formula; symmetry; system; theory; remark; result
Ge; -; sulfur at a substitutional site, +2 charge state, 1 × 10²⁰ defects per cm³, excluding phonon scattering by free carriers; r²SCAN + T-matrix and Boltzmann transport; this method missed its lab check on dopants that give free carriers; "lattice thermal conductivity at 300 K (with only the defect's mass change) 55.4 W/(m K); lattice thermal conductivity at 300 K (with only the defect's force-constant change) 46.0 W/(m K)"
3C-SiC; F-43m; Li on Si's site, charge -1, 2 unpaired electrons, no free-carrier scattering, 1e20 defects/cm³; HSE06 (partly with r²SCAN force constants) + T-matrix and Boltzmann transport; "the same calculation in r2SCAN missed its lab check on dopants that give free carriers; the defect's scattering is probably a little low; leaves out scattering by the defect's spin or reorientation; may not be converged in the phonon mesh; rough, as its electronic state depends on the k-points"; "lattice thermal conductivity at 300 K (free paths limited by boundaries to 20 nm) 29.6 W/(m K); lattice thermal conductivity at 300 K (free paths limited by boundaries to 100 nm) 63.6 W/(m K); lattice thermal conductivity at 300 K (free paths limited by boundaries to 1000 nm) 114 W/(m K)"
ZnO; -; platinum at the zinc position, charge state -1, 1 unpaired electron, off-centre Pt, no phonon scattering by free carriers, averaged over crystal directions; r²SCAN + T-matrix and Boltzmann transport; "this method missed its lab check on dopants that give free carriers; the defect's scattering is probably a little low; leaves out scattering by the defect's spin or reorientation"; "lattice thermal conductivity at 300 K (1e17 defects/cm³) 47.9 W/(m K); lattice thermal conductivity at 300 K (1e18 defects/cm³) 46.6 W/(m K); lattice thermal conductivity at 300 K (1e19 defects/cm³) 38.8 W/(m K); lattice thermal conductivity at 300 K (1e20 defects/cm³) 19.9 W/(m K); lattice thermal conductivity at 300 K (1e21 defects/cm³) 5.98 W/(m K)"
ZnTe; -; germanium at the tellurium position, -2 charge state, 1 × 10²⁰ defects per cm³, excluding phonon scattering by free carriers; HSE06 (partly with r²SCAN force constants) + T-matrix and Boltzmann transport; "the same calculation in r2SCAN missed its lab check on dopants that give free carriers; the defect's scattering is probably a little low; the change in the bonds probably reaches beyond the atoms calculated"; "lattice thermal conductivity at 300 K (free paths limited by boundaries to 20 nm) 2.52 W/(m K); lattice thermal conductivity at 300 K (free paths limited by boundaries to 100 nm) 5.18 W/(m K); lattice thermal conductivity at 300 K (free paths limited by boundaries to 1000 nm) 10.2 W/(m K)"
α-Ga₂O₃; -; silicon in an interstitial position, +4 charge state, 1 × 10²⁰ defects per cm³, excluding phonon scattering by free carriers; HSE06 (partly with r²SCAN force constants) + T-matrix and Boltzmann transport; "the same calculation in r2SCAN missed its lab check on dopants that give free carriers; the defect's scattering is probably a little low"; "lattice thermal conductivity at 300 K (perpendicular to c) 10.2 W/(m K); lattice thermal conductivity at 300 K (along c) 11.6 W/(m K)"
beta-Si₃N₄; P6₃/m, hexagonal; vanadium at the silicon position, q = +1, defect density 1×10²⁰ cm⁻³, without phonon-carrier scattering, orientational average; PBEsol (partly with r²SCAN force constants) + T-matrix and Boltzmann transport; "the same calculation in r2SCAN missed its lab check on dopants that give free carriers; this method makes the pure crystal's conductivity far too high"; lattice thermal conductivity at 300 K (with only the defect's mass change) 132 W/(m K)
GaN; -; lead at the gallium position, q = -1, defect density 1×10²⁰ cm⁻³, without phonon-carrier scattering, orientational average; PBEsol (partly with r²SCAN force constants) + T-matrix and Boltzmann transport; "the same calculation in r2SCAN missed its lab check on dopants that give free carriers; the defect's scattering is probably a little low"; "lattice thermal conductivity at 300 K (free paths limited by boundaries to 20 nm) 14.9 W/(m K); lattice thermal conductivity at 300 K (free paths limited by boundaries to 100 nm) 29.8 W/(m K); lattice thermal conductivity at 300 K (free paths limited by boundaries to 1000 nm) 46.0 W/(m K)"
wurtzite BeO; P63mc; C on Be's site, charge -2, C relaxed off the site, like an interstitial beside a vacancy, no free-carrier scattering, averaged over directions; PBEsol (partly with r²SCAN force constants) + T-matrix and Boltzmann transport; "the same calculation in r2SCAN missed its lab check on dopants that give free carriers; the defect's scattering is probably a little low"; "lattice thermal conductivity at 300 K (1e17 defects/cm³) 370 W/(m K); lattice thermal conductivity at 300 K (1e18 defects/cm³) 361 W/(m K); lattice thermal conductivity at 300 K (1e19 defects/cm³) 294 W/(m K); lattice thermal conductivity at 300 K (1e20 defects/cm³) 127 W/(m K); lattice thermal conductivity at 300 K (1e21 defects/cm³) 37.5 W/(m K)"
AlSb; -; silicon in an interstitial position, +2 charge state, 1 × 10²⁰ defects per cm³, excluding phonon scattering by free carriers; r²SCAN + T-matrix and Boltzmann transport; "this method missed its lab check on dopants that give free carriers; the defect's scattering is probably a little low"; lattice thermal conductivity at 300 K (with only the defect's force-constant change, as if it had no mass) 28.2 W/(m K)
InP; -; chromium at the indium position, charge-neutral, N↑ − N↓ = 3; HSE06 (partly with r²SCAN force constants) + T-matrix and Boltzmann transport; "the same calculation in r2SCAN missed its lab check; leaves out scattering by the defect's spin or reorientation; rough, as its electronic state depends on the k-points; rough, as an atom is too loosely held to be harmonic"; "lattice thermal conductivity at 300 K (1e17 defects/cm³) 69.9 W/(m K); lattice thermal conductivity at 300 K (1e18 defects/cm³) 61.4 W/(m K); lattice thermal conductivity at 300 K (1e19 defects/cm³) 35.9 W/(m K); lattice thermal conductivity at 300 K (1e20 defects/cm³) 10.3 W/(m K)"
cubic In₂O₃; -; erbium at the indium position, In(C2) site, q = +2, without phonon-carrier scattering, n_def = 1e20 cm⁻³; PBEsol (partly with r²SCAN force constants) + T-matrix and Boltzmann transport; the same calculation in r2SCAN missed its lab check on dopants that give free carriers; lattice thermal conductivity at 300 K (with only the defect's mass change) 12.4 W/(m K)
zinc-blende ZnSe; F-43m; interstitial H, charge +1, no free-carrier scattering, 1e20 defects/cm³; HSE06 (partly with r²SCAN force constants) + T-matrix and Boltzmann transport; "the same calculation in r2SCAN missed its lab check on dopants that give free carriers; the defect's scattering is probably a little low; rough, as an atom is too loosely held to be harmonic"; "lattice thermal conductivity at 300 K (free paths limited by boundaries to 20 nm) 3.24 W/(m K); lattice thermal conductivity at 300 K (free paths limited by boundaries to 100 nm) 5.39 W/(m K); lattice thermal conductivity at 300 K (free paths limited by boundaries to 1000 nm) 7.67 W/(m K)"
rhombohedral ZnInGaO₄; R3m, rhombohedral; iridium at the indium position, ordered structure, neutral defect, directionally averaged; r²SCAN + T-matrix and Boltzmann transport; "this method missed its lab check; the real, disordered material conducts heat much less well"; "lattice thermal conductivity at 300 K (1e17 defects/cm³) 24.0 W/(m K); lattice thermal conductivity at 300 K (1e18 defects/cm³) 24.0 W/(m K); lattice thermal conductivity at 300 K (1e19 defects/cm³) 23.8 W/(m K); lattice thermal conductivity at 300 K (1e20 defects/cm³) 22.7 W/(m K); lattice thermal conductivity at 300 K (1e21 defects/cm³) 17.3 W/(m K)"
α-Al2O3; R-3c; interstitial C, charge -2, no free-carrier scattering, 1e20 defects/cm³; HSE06 (partly with r²SCAN force constants) + T-matrix and Boltzmann transport; "the same calculation in r2SCAN missed its lab check on dopants that give free carriers; the defect's scattering is probably a little low"; "lattice thermal conductivity at 300 K (perpendicular to c) 25.9 W/(m K); lattice thermal conductivity at 300 K (along c) 26.9 W/(m K)"
GaP; -; boron in an interstitial position, +1 charge state, 1 × 10²⁰ defects per cm³, excluding phonon scattering by free carriers; HSE06 (partly with r²SCAN force constants) + T-matrix and Boltzmann transport; "the same calculation in r2SCAN missed its lab check on dopants that give free carriers; the defect's scattering is probably a little low; from a small supercell, whose images affect the defect strongly"; "lattice thermal conductivity at 300 K (free paths limited by boundaries to 20 nm) 6.11 W/(m K); lattice thermal conductivity at 300 K (free paths limited by boundaries to 100 nm) 11.6 W/(m K); lattice thermal conductivity at 300 K (free paths limited by boundaries to 1000 nm) 17.6 W/(m K)"